amorphous multicomponent oxide with In, Ga and Zn cations in a mole ratio of 1:3:6, Zn atom (bonded to 4 O and 1 H; to 5 O without the defect; 2.05 Å from the defect) at an O vacancy holding one H (charge +1; as H on metal; the missing O was bonded to 2 Ga and 2 Zn; nearest metals Ga at 1.8 Å, Ga at 2.3 Å, Zn at 2.3 Å, Zn at 2.5 Å and Zn at 3.2 Å) by r2SCAN (remark: not checked against measurements; a learned potential made the glass; without the cell's charged background, about 0.2 eV higher per unit of positive charge; with the core hole its sign may differ) -> initial-state chemical shift of the Zn 1s binding energy from its mean in the defect-free film 0.70 eV, Zn 1s BE shift (initial state only, same atom, defective minus pristine) 0.44 eV
gaseous C6H9O (SMILES O=C1[CH]CCCC1) by ωB97M-V//ωB97X-D3(BJ) (remark: not checked against measurements) -> AIE (cation rearranges) 7.51 eV
gaseous (diethylamino)silane (SiH3(NEt2)), C atom (bonded to 3 H and C; one of 2 alike), isolated molecule by r2SCAN ΔSCF on r2SCAN+rVV10 geometries -> carbon 1s ionisation energy referred to the vacuum level and calibrated against one measured line 290.48 eV, XPS chemical shift of C 1s vs. C bonded to 4 H in CH4(g) -0.36 eV, initial-state contribution to the carbon 1s chemical shift from carbon with 4 bonded hydrogen neighbours in CH4 vapour 0.32 eV, screening term in ΔE_B(C 1s) relative to C bound to 4 H in CH4(g) -0.68 eV
amorphous multicomponent oxide with In, Ga and Zn cations in a mole ratio of 1:3:2, Ga atom (neighbours O at 1.81, 1.84, 1.87 and 1.91 Å; nearest metal Ga at 2.77 Å; 3.61 Å from the defect) at an O vacancy (charge +1; the missing O was bonded to 3 Ga; nearest metals Ga at 1.9 Å, Ga at 1.9 Å, Ga at 2.1 Å, Ga at 3.5 Å and Ga at 3.6 Å) by r2SCAN (remark: not checked against measurements; a learned potential made the glass; this method's Ga and In couplings were 30 to 70% too small in two measured radicals; the isotropic part lacks core polarization; this form is never the stable one in HSE06) -> ⁶⁹Ga isotropic hyperfine coupling constant 113 MHz, ⁶⁹Ga hyperfine tensor principal component with the smallest absolute value 109 MHz, intermediate-magnitude ⁶⁹Ga A-tensor principal component 109 MHz, principal ⁶⁹Ga HFCC (largest in magnitude) 122 MHz
amorphous InZnO_x (In/Zn = 5/1), O atom (bonded to 2 In and 1 Zn at 1.95 to 2.13 Å), defect-free quenched configuration #2 by HSE06 on r2SCAN geometries (remark: such values missed their lab check; a learned potential made the glass) -> ¹⁷O quadrupolar coupling constant C_Q -3.99 MHz
*CH3C(CH)NCCH → *CH3C(C)NCCH + *H on the Co/Si-terminated CoSi(100) facet by harmonic transition-state theory on r2SCAN+rVV10//rev-vdW-DF2 (remark: the same calculation in rev-vdW-DF2 missed its lab check on barriers; the slab's lower magnetic state isn't used) -> log10 of the forward rate constant in s⁻¹ at 200 °C 1.3, log10 of the forward rate constant in s⁻¹ at 300 °C 3.4, log10 of the forward rate constant in s⁻¹ at 400 °C 4.9, log10 k_b (s⁻¹ per site, unit coverages) at 300 °C 6.9
zinc-blende AlAs [F-43m], interstitial Mo by DD-RSH-CAM (remark: a lower state may be missing; less sure for a partly filled d or f shell; this method missed its lab check) -> (+2/+1) CTL above the VBM 0.56 eV, (+2/+1) CTL below the CBM 1.67 eV, (+1/0) CTL above the VBM 1.13 eV, (+1/0) CTL below the CBM 1.10 eV
beta-N4Si3, V_N defect, charge 0, spin 1/2, on the N site with 3 Si at a mean 1.73 Å, about Cs symmetry, nucleus: N with 3 Si at 1.72 to 1.75 Å, 4.59 Å from the atom with the most spin by HSE06 -> ¹⁴N HFC principal value A_ii (lowest in magnitude) 16.9 MHz, ¹⁴N principal hyperfine coupling constant (middle by magnitude) 17.0 MHz, A(¹⁴N) principal value (largest in magnitude) 25.5 MHz, core polarisation term of the ¹⁴N isotropic HFCC -2.49 MHz